With ωB97M-V//ωB97X-D3(BJ), we obtain for the gas-phase dissociation InH(NMe3)⁺ → InH + NMe3⁺ (remark: not checked against measurements) a dissociation energy at 0 K of 1.55 eV.
Calculations on a manganese interstitial defect (Mn_i) in wurtzite ZnO (P63mc, no. 186) with HSE06 (remark: this charge state isn't settled) yield a distance from the Mn atom to its nearest neighbour, O (charge +3) of 1.91 Å and a distance from the Mn atom to its nearest neighbour, O (charge +2) of 1.95 Å.
Calculations on an O atom (bonded to 2 Si at 1.64 Å with an angle of 134°; 2.7 Å from the defect's centre; 0.2 Å into the amorphous SiO2 from the interface) at a regular Si-Si bond with added H (charge +1; 1.2 Å into the Si from the interface) in a stack of nitrided SiO2 on Si(001) with r²SCAN ΔSCF on HSE06 geometries (remark: atoms' shifts narrowly missed their lab check; one small model of the interface) yield a core-level O 1s binding-energy shift (relative to the mean line inside the amorphous SiO2 without the defect) of -0.04 eV.
Calculations on the reaction Hf-N + H2O → Hf-OH + H-N of one molecule with one Hf-N bond in glassy Hf2Si2O5N2 (at one 2.17 Å bond picked as typical, with the attacked Hf bonded to 3 N and 5 O, and the leaving N to 1 Si and 3 Hf at angles of 90°, 109° and 125° to the bond) with r²SCAN+rVV10 (remark: a learned potential made the glass; other bonds change too) yield a zero-point correction to the energy of the molecule beside the bond before it reacts (relative to the free gas and the empty glass) of 0.10 eV.
With transition-state theory on rev-vdW-DF2//r²SCAN+rVV10, we obtain for the reaction Si3H8(g) + H* → SiH3* + Si2H6(g) (exchange with a surface group; the molecule's Si atom gives one of its own H atoms to the leaving group, and takes the surface's) at a surface Si atom on H-terminated Si0.5Ge0.5(001)-(2×1), pseudomorphically strained to Si (−2.0%) (2.36 nm² slab cell) (remark: not checked against measurements; a higher saddle may lie on the way; one random arrangement of the alloy) a log10 of the rate of crossing the barrier in s⁻¹ (from the gas at 1 Torr, per free site, 400 °C) of -9.6, a log10 of the rate of crossing the barrier in s⁻¹ (from the gas at 1 Torr, per free site, 600 °C) of -7.0, a log10 of the rate of crossing the barrier in s⁻¹ (from the gas at 1 Torr, per free site, 800 °C) of -5.4, a log10 of the rate of crossing the barrier in s⁻¹ (from the gas at 1 Torr, per free site, 1000 °C) of -4.2, a log10 of the rate constant of crossing the barrier in s⁻¹ (from the adsorbed state, 400 °C) of -0.6 and a log10 of the rate constant of crossing the barrier in s⁻¹ (from the adsorbed state, 600 °C) of 2.5.
With scalar-relativistic LDA, we obtain for the isolated neutral Mn–As diatomic system (lowest state found, referenced to the free atoms) (remark: not checked against measurements) an interaction energy (2 Å apart) of -2.626 eV and an interaction energy (2.2 Å apart) of -2.810 eV.
With r²SCAN, we obtain for Ir (Fm-3m, no. 225) (isotropic in-plane tensile strain, (111) orientation, out-of-plane lattice spacing optimized) (remark: past the first instability in r2SCAN) a lowest phonon frequency (over a small supercell's wavevectors without the translations, negative if imaginary, at 8% biaxial strain) of -1.50 THz and a lowest phonon frequency (over a small supercell's wavevectors without the translations, negative if imaginary, at 12% biaxial strain) of -3.57 THz.
Calculations on an O atom (bonded to 2 In and 2 Ga; 2.79 Å from the defect) at an O vacancy (charge 0; the missing O was bonded to 1 Ga and 3 Zn; nearest metals Ga at 1.4 Å, Zn at 1.7 Å, Zn at 2.0 Å, Zn at 2.2 Å and In at 2.9 Å) in amorphous indium gallium zinc oxide with an atomic ratio of In:Ga:Zn = 1:1:2 with r²SCAN (remark: such values missed their lab check; a learned potential made the glass) yield a quadrupole coupling C_Q of ¹⁷O of -1.35 MHz and a field-gradient asymmetry η of 0.42.
Calculations on an In atom (neighbours O at 2.05, 2.06, 2.10, 2.23 and 2.25 Å; nearest metal In at 3.24 Å; 4.91 Å from the defect) at an O vacancy (charge +1; the missing O was bonded to 2 Ga and 1 Zn; nearest metals Ga at 1.6 Å, Zn at 1.7 Å, Ga at 2.1 Å, Zn at 3.6 Å and Zn at 3.6 Å) in amorphous InGaZnO4 cooled from the melt at 3 K/ps with HSE06 on r²SCAN geometries (remark: not checked against measurements; a learned potential made the glass; this method's Ga and In couplings were 30 to 70% too small in two measured radicals; the isotropic part lacks core polarization; this form is never the stable one in HSE06) yield an isotropic ¹¹⁵In hyperfine coupling of 46.1 MHz, a principal ¹¹⁵In hyperfine value (smallest in size) of 44.7 MHz, a principal ¹¹⁵In hyperfine value (middle in size) of 44.8 MHz and a principal ¹¹⁵In hyperfine value (largest in size) of 48.8 MHz.
Calculations on an O atom (in C3H8AlO2; bonded to H and Al) of the adsorbed product of the step O-AlMe(OiPr)* + H2O → O-Al(OH)(OiPr)* + CH4 (earlier: AlMe2(OiPr) monomer binds at O-H and loses Me as CH4) on hydroxylated α-Al2O3(0001) termination with 15.3 μ-OH/nm² (areal coverage of 0.73 per square nanometer) with r²SCAN ΔSCF on r²SCAN+rVV10 geometries (remark: its lab check passed, but had no case like this; the product may have lower forms) yield a core-level O 1s binding energy (from the vacuum level of the adsorbate-free surface, calibrated to one measured line) of 535.32 eV, a core-level O 1s binding-energy shift (relative to the substrate's own line) of 1.08 eV, an initial-state part of the O 1s shift (relative to the substrate's own line) of -0.03 eV and a final-state (screening) part of the O 1s shift (relative to the substrate's own line) of 1.11 eV.
With r²SCAN, we obtain for cubic Laves phase Al2La (Fd-3m, no. 227) (remark: not checked against measurements) a share of the Fermi surface area (open sheets) of 68 %, a share of the Fermi surface area (closed electron pockets) of 32 % and a share of the Fermi surface area (closed hole pockets) of 1 %.
Calculations on a Si atom (bonded to 2 N and 2 C) of intact adsorbed SiMe2(NMe2)2 on bare (-111) surface of monoclinic HfO2 (areal coverage of 0.76 per square nanometer) with HSE06 ΔSCF on r²SCAN+rVV10 geometries (remark: not checked against measurements; at best metastable, as a reacted form is lower) yield a core-level Si 2p3/2 binding-energy shift (relative to Si bonded to 2 N and 2 C in gaseous SiMe2(NMe2)2) of 0.85 eV.
Calculations on Mo in place of one Co atom 4.0 Å below the ferromagnetic Co(0001) surface with r²SCAN+rVV10 on rescaled rev-vdW-DF2 geometries (remark: the same calculation in rev-vdW-DF2 missed its lab check on pure metals) yield a substitution energy (Mo taken from solid Mo, Co returned to ferromagnetic solid Co) of 1.22 eV.
With HSE06, we obtain for interstitial H in amorphous In-Ga-O with an In/Ga atomic ratio of 1/2 (structure 2, 180 atoms per cell, E_F = E_C, μ = ½E(H2)) (remark: a learned potential made the glass; the activation energy is too high, to judge by measurements) a lowest formation energy plus long-range migration barrier (charge +1) of 0.57 eV.
With HSE06, we obtain for the lithium-oxygen pair (LiGa–ON) in wurtzite GaN (minimum-energy configuration at every charge state) (remark: not checked against measurements) a transition level above the valence band top at a hydrostatic volume change of -1.5% (0/-1) of 0.710 eV, a transition level above the valence band top at a hydrostatic volume change of +1.5% (0/-1) of 0.761 eV, a transition level above the valence band top at -2% biaxial strain in the (001) plane (0/-1) of 0.560 eV, a transition level above the valence band top at +2% biaxial strain in the (001) plane (0/-1) of 0.739 eV, a transition level above the valence band top at -1% strain under uniaxial stress along [100] in the most favourable orientation (0/-1) of 0.667 eV and a transition level above the valence band top at +1% strain under uniaxial stress along [100] in the most favourable orientation (0/-1) of 0.723 eV.
Calculations on the Si-terminated ZrSi2(021) surface with an adsorbed CH3 layer (lattice constants c < a < b) (simulation cell of 0.92 nm² in the surface plane) with RPBE//rev-vdW-DF2 (remark: not checked against measurements; the surface itself rearranges; may be far too high, as forms that rebuild the surface were set aside) yield a mean adsorption energy per adsorbate (negative if bound) (9.8 per nm²) of -1.51 eV and a mean adsorption energy per adsorbate (negative if bound) (10.9 per nm²) of -1.35 eV.
Calculations on the reaction O-H* + HfCp2Me2 → O-Hf(C5H5)Me2* + CpH (HfCp2Me2 = bis(cyclopentadienyl)dimethylhafnium) on hydroxylated m-ZrO2(-111) with 4.5 bridging OH/nm² (1.33 nm² slab cell, gas phase at 10 Pa) with transition-state theory on rev-vdW-DF2//r²SCAN+rVV10 (remark: this method missed its lab check on sticking probabilities; a lower path may exist; includes a rearrangement of the surface; with estimated vibrations) yield a log10 of the rate constant of the reaction from the adsorbed state in s⁻¹ (250 °C) of 4.5.
With PBEsol on r²SCAN geometries, we obtain for In migration by the vacancy mechanism in TiAl3 (I4/mmm) (on Al's site, paired with a vacancy of Al) (remark: the same calculation in r2SCAN missed its lab check; an upper bound) an activation energy of diffusion at a fixed vacancy concentration of 0.61 eV.
Calculations on the asymmetric 26.5° grain boundary (7 -12 4)/(-13 -6 2) (Σ19) in fluorite CoSi2 with r²SCAN yield a radius of the largest interstitial hole, to the nearest nucleus of 2.35 Å.
Calculations on Si impurity at the hcp Ru (10-12)[1-210] symmetric tilt GB (1.46 solute atoms/nm²) with PBEsol (remark: the same calculation in r2SCAN missed its lab check) yield a segregation energy from its most stable site in bulk Ru (negative if bound) (most stable site) of -1.08 eV.
With transition-state theory on ωB97M-V//PBE0-D3(BJ), we obtain for the gas-phase reaction Mn(MeCp)(CO)3 + HF → MnF(CO)3 + MeCpH (remark: not checked against measurements; the saddle lies below the separated products; unsure, as CCSD(T) disagrees; the barrier from the reactants' complex may be much higher) a log10 of the rate per molecule in s⁻¹ under 100 Pa of the co-reactant (200 °C) of -14.2, a log10 of the rate per molecule in s⁻¹ under 100 Pa of the co-reactant (300 °C) of -11.2 and a log10 of the rate per molecule in s⁻¹ under 100 Pa of the co-reactant (400 °C) of -9.0.
Calculations on zirconium vacancy in free-standing single-layer 1T-ZrSe2 with r²SCAN+rVV10 yield a most stable charge with Fermi level in mid gap of 0.00 e.
Calculations on a metal-ferroelectric-metal stack of (001)-oriented Pca2_1 Hf0.5Zr0.5O2 and Co-terminated CoSi2(001) at zero bias (8 cation planes thick, ordered alloy, fluorite-type CoSi2 strained to fit the film, abrupt single-domain model, polarization counted from cubic fluorite, polarized from bottom to top, with one O vacancy in the outermost layer at the bottom interface, one per 53 Å², neutral cell) with PBEsol on r²SCAN+rVV10 geometries (remark: not checked against measurements; the electrode is strained by up to 5.1%) yield a vacancy formation energy (relative to O2 at 0 K, uncorrected) of 4.00 eV.
Calculations on a cobalt substitutional (CoGe) in diamond-cubic Ge (Fd-3m, no. 227) with r²SCAN yield a Bader charge of the Co atom (defect charge 0) of 0.01 e and a Bader charge of the Co atom (defect charge -1) of 0.05 e.
Calculations on hydrogen adatom on a free-standing trigonal-prismatic (2H) WTe2 monolayer with r²SCAN+rVV10 (remark: the same atoms are lower as another defect; not checked against measurements) yield a binding energy of the free neutral atom to the sheet (positive if bound) of 0.62 eV.
Calculations on a manganese substitutional on silicon (MnSi) in 4H-SiC (4H polytype, charge +1, spin 1, on the hexagonal site of Si, about C3v symmetry, nucleus: Si with 4 C at 1.88 to 1.90 Å, 3.1 Å from the atom with the most spin, mean of 9 alike) with PBEsol on HSE06 geometries (remark: may be spin-contaminated) yield a net spin on the atom (in its Voronoi cell) of 0.012 electrons.
Calculations on an added N atom (bonded to 1 N at 1.38 Å, 2 Ti at 1.99 to 2.04 Å and 1 Hf at 2.28 Å; 1.2 Å outside the electrode's outer plane) at interstitial N (1.2 Å outside the electrode's outer plane) in a stack of metal-insulator-metal stack (amorphous HfO2, TiN(001) electrodes, O excess of 5.2 atoms/nm²) with r²SCAN ΔSCF (remark: atoms' shifts narrowly missed their lab check; one small model of the interface; the stack has a lower, rebuilt form; includes a wider rearrangement of the stack) yield a core-level N 1s binding energy (from the Fermi level, calibrated to one measured line) of 397.39 eV and a core-level N 1s binding-energy shift (relative to the mean line inside the electrode without the defect) of 0.11 eV.
With r²SCAN + Landauer transport, we obtain for the fcc Cu(111) / 7 atomic planes of hcp Ru(0001) / fcc Cu(111) junction (listed from the bottom up, matched at 13:12:13 surface cells, strained by up to 1.8%, each crystal's close-packed rows turned from the last one's by 16° then 16°, the two leads aligned) (remark: this method missed its lab check on sharp joins of pure metals; an idealized interface) a specific resistance of 1.84 fΩ m², a mean electron reflection probability of 67.1 % and a Landauer conductance per area of 0.3655 ×10¹⁵ S/m².
With transition-state theory on HSE06-D3(BJ)//r²SCAN+rVV10 with a CCSD(T) cluster correction, we obtain for the etch step (*Si)SiHCl2 + HCl(g) → *SiH + SiHCl3(g) (HCl breaking the last Si-Si back bond) on Si(111) surface with each topmost Si atom bonded to one H atom (periodic slab with a lateral area of 1.15 nm²) (remark: r2SCAN+rVV10 missed its lab check on barriers) a log10 of the rate of crossing the barrier in s⁻¹ (from the gas at 1 Torr, per free site, 25 °C) of -25.3, a log10 of the rate of crossing the barrier in s⁻¹ (from the gas at 1 Torr, per free site, 250 °C) of -13.4, a log10 of the rate of crossing the barrier in s⁻¹ (from the gas at 1 Torr, per free site, 600 °C) of -6.9, a log10 of the rate constant of crossing the barrier in s⁻¹ (from the adsorbed state, 25 °C) of -19.4 and a log10 of the rate constant of crossing the barrier in s⁻¹ (from the adsorbed state, 250 °C) of -6.3.
With ωB97M-V//ωB97X-D3(BJ), we obtain for AlHCl2⁻(g) → AlCl2⁻(g) + H(g) (remark: not checked against measurements) a dissociation energy at 0 K of 2.01 eV.
Calculations on the reaction Si-C + HCl → Si-Cl + H-C of one molecule with one Si-C bond in organosilicate glass (SiCOH) with 25% of its bridges as Si-CH2-Si (Si32C16O48H32 model) (averaged over 3 representative bonds) with PBE0-D3(BJ) on r²SCAN+rVV10 geometries (remark: barely checked against measurements; the glass is a bond-switching model; probably about 0.2 eV too low, to judge by coupled cluster on molecules) yield a transition-state energy (relative to the free gas and the empty glass) of 1.70 eV and an activation barrier (from the molecule's lowest state beside the bond) of 1.98 eV.
With RPA@PBEsol//r²SCAN+rVV10, we obtain for HF adsorbed on amorphous SiO2 (F: 4.1 nm⁻²) (intact molecule, surface coverage 0.69 nm^-2) (remark: not checked against measurements; one small patch, and a learned potential made the glass; the surface is metastable, as it has a lower form) an adsorption energy (negative if bound) of -0.23 eV.